First-principles data

Compound	Space group	Case	Theory	Remark	Result
an antiparallel bilayer of SnSe2 sliding from AbC AcB to AbC BaC stacking	-	at +4% biaxial strain, sites lettered from the bottom, anions in capitals	rev-vdW-DF2	not checked against measurements	lattice constant (fixed at the lone layer's with this strain) 3.992 Å; change in the electrostatic potential step (vacuum above minus below) -88.3 mV; switchable 2D polarization (half the magnitude of the change in the vertical dipole per area) 0.391 pC/m; 2D elastic constant C11 of one layer 43.3 N/m; 2D elastic constant C12 of one layer 8.4 N/m
initially clean MgO(100) with 2.8 nm⁻² of O replaced, each by 2 Br	-	removal of one surface atom as MgBr2(g), 1.41 nm^2 surface supercell	RPBE//r2SCAN+rVV10	not checked against measurements; a rebuilt layer, which a real surface needn't reach; an upper bound	removal energy (at the easiest site found, with any ligands taken from the surface) 1.30 eV
cyclo[CH2CH2CH2CH2CH2CH2] adsorbed on Mo/N-terminated β-Mo2N(001)	-	-	rev-vdW-DF2	-	zero-point energy change on adsorption -0.05 eV; net Bader charge on the adsorbate -0.04 e; work function change on adsorption (one adsorbate per 1.08 nm²) -0.69 eV; highest harmonic wavenumber of the adsorbate 2981 cm-1
dissociative attachment process e + MoSCl3 → S⁻ + MoCl3 in the gas phase	-	-	CCSD(T)//ωB97X-D3(BJ)	not checked against measurements; some of this molecule's thresholds have a large triples correction	thermochemical threshold energy at 0 K 2.08 eV
the gas-phase dissociative ionization e⁻ + Nb(NtBu)Br3 → NbBr3 + NtBu⁺ (rearranged) + 2 e⁻	-	-	B2GP-PLYP-D3(BJ)//ωB97X-D3(BJ)	not checked against measurements; the double hybrid and the other functionals disagree	thermochemical threshold energy at 0 K 12.20 eV
tetragonal CuAl2	I4/mcm	0.2 atomic percent excess aluminum	PBEsol + transition-state theory with r2SCAN vibrations	the same calculation in r2SCAN missed its lab check on diffusion in compounds; a lower path may exist	Arrhenius activation energy at 300 °C of the net-transport (not tracer) diffusivity of Al (along c) 1.20 eV; log10 of the net-transport (not tracer) diffusivity of Al in cm²/s at 100 °C (along c) -21.1; log10 of the net-transport (not tracer) diffusivity of Al in cm²/s at 300 °C (along c) -15.4; log10 of the net-transport (not tracer) diffusivity of Al in cm²/s at 400 °C (along c) -13.8
near-interface oxygen vacancy in a-HfO2/a-In2O3	-	5.4 Å into the amorphous HfO2 from interface 1, total charge +1, reaction: H in the O vacancy → the vacancy + H on a nearby anion	HISS + transition-state theory with a kT/h prefactor	one path at one site in one model; an end point may not be fully relaxed; the products have a lower arrangement; not checked against measurements	log10 of the zero-point-corrected reverse rate per second (at 125 °C) 8.5; log10 of the zero-point-corrected reverse rate per second (at 400 °C) 10.5
Mg-W co-doped wurtzite AlN with 12.5% Mg and 4.17% W on the cation sites	-	zero external stress, random alloy modelled by one Al40Mg6W2N48 SQS, no domain walls	r2SCAN+rVV10	-	clamped-ion piezoelectric constant e33 -0.41 C/m²; internal-strain part of the piezoelectric constant e33 2.26 C/m²; clamped-ion elastic constant C33 434 GPa
reaction CH2C(O)CHC(CH2)O* + O* → CH2C(O)CHC(CH)O* + OH* on the Ru(10-11) surface	-	-	optB88-vdW//rev-vdW-DF2	the same calculation in rev-vdW-DF2 missed its lab check	activation barrier from the separately adsorbed reactants 1.81 eV
gas-phase reaction Si(CH3)2(N(CH3)2)2 + cyclo[OSiH2OSiH2OSiH2] → Si(CH3)2(N(CH3)2)(OSiH2OSiH2OSiH2N(CH3)2)	-	second reactant: a molecular model of a siloxane ring of three Si; surface modeled: silica	ωB97X-D3(BJ)	-	reaction entropy at 298 K and 1 bar -166.9 J/(mol K); zero-point contribution to the reaction enthalpy 5.7 kJ/mol
tetragonal (P42/nmc) HfO2 doped with Si on 6.25% of the cation sites, plus uncompensated vacancies on 1.56% of the O sites	-	fully relaxed, single Hf30Si2O63 SQS	DFT-PBEsol	the same calculation in r2SCAN+rVV10 missed its lab check; the tetragonal cell is distorted, and is tetragonal only on average	mean static permittivity (at fixed strain) 43.1; lowest principal static permittivity (at fixed strain) 20.5; middle principal static permittivity (at fixed strain) 43.3; highest principal static permittivity (at fixed strain) 65.6
bare Cu(111)	-	Si2Cl6 adsorbed, 0.88 nm² cell	rev-vdW-DF2//r2SCAN+rVV10	this method missed its lab check on desorption; a lower, reacted state exists	molecular adsorption energy (negative if bound) -0.49 eV
the reaction C2H6* → C2H5* + H* on Si-terminated C54-TiSi2(111)	-	-	optB88-vdW//rev-vdW-DF2	the same calculation in rev-vdW-DF2 missed its lab check	activation barrier from the adsorbed reactant 1.47 eV; energy of the transition state relative to the gas-phase reactant 1.19 eV
fluorine-on-oxygen substitutional defect in amorphous indium-gallium-zinc oxide (In:Ga:Zn molar ratio of 1:4:1)	-	O site, d(Ga–O) = 1.80, 1.81, 2.03 Å in the defect-free cell, E_F = E_CBM, chemical potentials from ½F2 and ½O2	DD-PBE0	a learned potential made the glass; not checked against measurements; one site in one model	formation energy (charge +1) 0.03 eV
polar orthorhombic (space group No. 29) HfO2 co-substituted with La (6.25% of cation sites) and Al (6.25% of cation sites) plus compensating O-site vacancies (3.12% of O sites)	-	stress-free, one SQS (Hf28La2Al2O62), homogeneous switching, polar layers become spacers and spacers become polar	DFT (LDA)	the same calculation in r2SCAN+rVV10 missed its lab check; the polar phase is strongly distorted; includes an atom's hop to another site; real films switch at far lower fields	intrinsic coercive field from the path's steepest slope (forward) 7.4 MV/cm; intrinsic coercive field from the path's steepest slope (backward) 6.7 MV/cm
α-quartz SiO2	P3221	interstitial Fe atom, charge +1, spin 3/2, about C2 symmetry, nucleus: O with 2 Si at 1.64 to 1.65 Å and 1 Fe at 2.11 Å, 2.11 Å from the atom with the most spin, mean of 2 alike	PBEsol on HSE06 geometries	-	isotropic ¹⁷O hyperfine coupling a -6.81 MHz; axial ¹⁷O hyperfine coupling b (A∥ = a + 2b) -1.21 MHz; quadrupole coupling eQVzz/h of ¹⁷O -4.52 MHz; net spin on the atom (in its Voronoi cell) 0.032 electrons